Within HSE06 on r²SCAN geometries, an O atom (bonded to 3 In and 1 Zn; 3.21 Å from the defect) at an O vacancy holding one H (charge -1; as H on metal; the missing O was bonded to 3 In and 1 Ga; nearest metals Zn at 1.4 Å, In at 1.8 Å, In at 2.3 Å, Ga at 3.0 Å and Ga at 3.5 Å) in amorphous InGaZnO4 with a low mass density of 5.53 g cm⁻³ (remark: such values missed their lab check; a learned potential made the glass; metals trap two of the electrons, and in HSE06 such forms are almost never as stable as charge +1; includes a lasting rearrangement of the glass) is found to have a C_Q(¹⁷O) of -1.85 MHz.